DFT results

When cubic B4AsP3 in P-43m, No. 215 is calculated with LAK, the cell volume per atom is 12.3 Å^3/atom.